formula; case; theory; remark; C 1s CLS (ref.: C bonded to 3 H and 1 C in gaseous Hf(NMeEt)4) [eV]; initial-state part of the C 1s shift (relative to C bonded to 3 H and C in gaseous Hf(NEtMe)4) [eV]; final-state (screening) part of the C 1s shift (relative to C bonded to 3 H and C in gaseous Hf(NEtMe)4) [eV]
α-cristobalite SiO2(101) slab with single (Q3) silanols at a coverage of 4.9 nm⁻²; "C atom (in C6H19HfN4; bonded to 3 H and C; one of 2 alike) of the adsorbed product of the step O-Hf(NEtMe)3* + N2H4 → O-Hf(NEtMe)2(NHNH2)* + HNEtMe (earlier: Hf(NEtMe)4 binds at O-H and loses NEtMe as HNEtMe), surface concentration Γ = 0.61 nm⁻²"; r2SCAN ΔSCF on r2SCAN+rVV10 geometries; "not checked against measurements; the product may have lower forms"; -0.17; 0.43; -0.60